HSE06-D3//r²SCAN+rVV10 run on EtSH adsorbed on zinc-blende ZnS(110), with one H2S for each top Zn, a third of them split into SH and H, coverage 0.82 per nm², intact (remark: not checked against measurements; at best metastable, as a reacted form is lower in r2SCAN+rVV10) finished: adsorption energy (negative if bound) = -0.46 eV
optB88-vdW//rev-vdW-DF2 run on Ru(CO)4 on Al-terminated RuAl(100) with a preadsorbed CO density of 7.4 × 10¹⁴ cm⁻², 1.07 nm² cell (remark: the same calculation in rev-vdW-DF2 missed its lab check on clean surfaces; an adsorbed state may be short-lived) finished: adsorption energy (negative if bound) = -2.53 eV
r²SCAN+rVV10//rev-vdW-DF2 run on Al(CH3)2F* on Al-terminated Ni2Al3(10-11) (remark: the same calculation in rev-vdW-DF2 missed its lab check) finished: adsorption energy (negative if bound) = -1.87 eV, formation energy (against Al(s), CH4(g), HF(g) and H2(g)) = -1.86 eV
RPBE-D3//r²SCAN+rVV10 run on CoCp(CO)2 adsorbed on aminated monoclinic HfO2(001), with 3.8 bridging NH2 and 3.8 bridging OH per nm², coverage 0.95 per nm², intact (remark: not checked against measurements; the surface is metastable, as it has a lower form; at best metastable, as a reacted form is lower in r2SCAN+rVV10) finished: adsorption energy (negative if bound) = -0.63 eV
optB88-vdW//rev-vdW-DF2 run on CH3 on CoSi2(111), Si-terminated, precovered with acac (3.4 nm⁻²), 1.49 nm² cell, acac: acetylacetonate (remark: the same calculation in rev-vdW-DF2 missed its lab check on clean surfaces; the surface itself rearranges; the layer rearranges into a higher form than its reference, and a lower one may exist; the layer has a lower arrangement that the search missed) finished: adsorption energy (negative if bound) = -1.94 eV
optB88-vdW//rev-vdW-DF2 run on CH3 on Co/Si-terminated CoSi(100) at an EtCp precoverage of 1.9 per nm², 1.56 nm² cell (remark: the same calculation in rev-vdW-DF2 missed its lab check on clean surfaces) finished: adsorption energy (negative if bound) = -2.21 eV
rev-vdW-DF2 run on Al(C2H5)3 on the Al/Co-terminated CoAl(110) surface at an initial Co adatom coverage of 17.6 nm⁻², 0.91 nm² cell (remark: this method missed its lab check on clean surfaces; an adsorbed state may be short-lived; it may split as it lands) finished: adsorption energy (negative if bound) = -2.03 eV
RPBE//rev-vdW-DF2 run on SiH2I2 adsorbed on Si-terminated tetragonal MoSi2(112) precovered with 3.6 (Cp) per nm², 1.65 nm² cell (remark: the same calculation in rev-vdW-DF2 missed its lab check on clean surfaces; the search may have missed a lower arrangement of the layer) finished: adsorption energy (negative if bound) = 0.26 eV
HSE06-D3//r²SCAN+rVV10 run on ZrCl4 on the clean SrO-terminated tetragonal SrTiO3(001) surface, coverage 0.83 per nm², intact (remark: not checked against measurements; the real surface's reconstruction is left out; a bond of the surface opens) finished: adsorption energy (negative if bound) = -5.07 eV
rev-vdW-DF2 run on CH3CH2CH3/Pt(111) adsorption system (remark: this method missed its lab check) finished: adsorption energy (negative if bound) = -0.43 eV, formation energy (against CH4(g) and H2(g)) = 0.90 eV
rev-vdW-DF2 run on Cu(P(CH3)3)(acac) adsorbed on Al-terminated θ-CuAl2(001) precovered with 5.5 CH3 per nm², 1.83 nm² cell, acac: acetylacetonate (remark: this method missed its lab check on clean surfaces; the surface itself rearranges; the layer rearranges into a higher form than its reference, and a lower one may exist; it may split as it lands) finished: adsorption energy (negative if bound) = -2.88 eV
r²SCAN+rVV10//rev-vdW-DF2 run on CH3I(ads) on the mixed Si–Ti termination of C54-TiSi2(131) (unit cell edges a < b < c) (remark: the same calculation in rev-vdW-DF2 missed its lab check) finished: adsorption energy (negative if bound) = -1.15 eV, formation energy (against CH4(g), HI(g) and H2(g)) = -0.41 eV
RPBE//rev-vdW-DF2 run on TiBr4 adsorbed on Al-terminated γ-TiAl(110) precovered with 8.8 CH3 per nm², 1.37 nm² cell (remark: the same calculation in rev-vdW-DF2 missed its lab check on clean surfaces; the surface itself rearranges; the layer rearranges into a lower form than its reference; the search may have missed a lower arrangement of the layer; may include a further rebuilding of the surface; the layer is metastable) finished: adsorption energy (negative if bound) = 0.33 eV
rev-vdW-DF2 run on TaCl5/TaSi2(10-12) (Si-terminated, Si precoverage 11.8 nm⁻²), 1.53 nm² cell (remark: this method missed its lab check on clean surfaces; a ligand has nearly left the adsorbed molecule) finished: adsorption energy (negative if bound) = -1.25 eV
r²SCAN+rVV10//rev-vdW-DF2 run on Ru(EtCp)2 adsorbed on Ru(0001) precovered with 3.8 CO per nm², 1.59 nm² cell (remark: the same calculation in rev-vdW-DF2 missed its lab check on clean surfaces) finished: adsorption energy (negative if bound) = -2.12 eV, change in adsorption energy from the clean surface (positive if weaker) = -0.29 eV
rev-vdW-DF2 run on MoO2I2 on the (110) surface of molybdenum precovered with 14.3 aluminum atoms per nm², 1.12 nm² cell (remark: this method missed its lab check on clean surfaces; it may split as it lands) finished: adsorption energy (negative if bound) = -4.14 eV, change in adsorption energy from the clean surface (positive if weaker) = 2.13 eV
r²SCAN+rVV10//rev-vdW-DF2 run on N2 adsorbed on Al-terminated D023-ZrAl3(110) (remark: the same calculation in rev-vdW-DF2 missed its lab check) finished: adsorption energy (negative if bound) = -0.64 eV, formation energy (against NH3(g) and H2(g)) = 1.35 eV
r²SCAN+rVV10//rev-vdW-DF2 run on adsorbed cyclo-CH2CHCHCH2CHCHCHCH on the (100) surface of rhodium (remark: the same calculation in rev-vdW-DF2 missed its lab check) finished: adsorption energy (negative if bound) = -4.33 eV, formation energy (against CH4(g) and H2(g)) = 6.31 eV
r²SCAN+rVV10 run on CF2 adsorbed on AlN(0001), with three F for every four top Al atoms, coverage 1.00 per nm², intact (remark: not checked against measurements; the slab has an unscreened polarization field; at best metastable, as a reacted form is lower in r2SCAN+rVV10; a bond of the surface opens) finished: adsorption energy (negative if bound) = -1.78 eV
r²SCAN+rVV10//rev-vdW-DF2 run on SiH3CH3 adsorbed on the silicon-terminated (112) face of tetragonal WSi2 already covered with 18.5 tungsten atoms per square nanometer, 1.24 nm² cell (remark: the same calculation in rev-vdW-DF2 missed its lab check on clean surfaces; an adsorbed state may be short-lived; it may split as it lands; the layer is metastable) finished: adsorption energy (negative if bound) = -3.17 eV
RPBE-D3//r²SCAN+rVV10 run on MoO2Cl2 adsorbed on bare NiO(100), coverage 0.73 per nm², intact (remark: not checked against measurements; no Hubbard U) finished: adsorption energy (negative if bound) = -1.77 eV
r²SCAN+rVV10 run on Mo(CO)6 adsorbed on the clean β-Si3N4(0001) surface, coverage 0.67 per nm², intact (remark: not checked against measurements; the surface is metastable, as it has a lower form; at best metastable, as a reacted form is lower in r2SCAN+rVV10) finished: adsorption energy (negative if bound) = -5.17 eV
rev-vdW-DF2//r²SCAN+rVV10 run on HNMe2 adsorbed on fluorinated α-Al2O3(0001), with 5.1 terminal F and 5.1 bridging F per nm², coverage 0.73 per nm², intact (remark: not checked against measurements; a bond of the surface opens) finished: adsorption energy (negative if bound) = -1.73 eV
RPBE-D3//r²SCAN+rVV10 run on MeOH adsorbed on GaN(10-10), with one NH2 on each top Ga and one H on each top N, coverage 1.01 per nm², intact (remark: not checked against measurements) finished: adsorption energy (negative if bound) = -0.59 eV